First-principles data

Within WC, Ni2Co2Ti3Si5 [Pmm2] (biaxial ε∥ = +2%, (001) plane) is found to have a density of states N(E) averaged over approximately EF ± 0.4 eV of 0.441 states/eV per atom.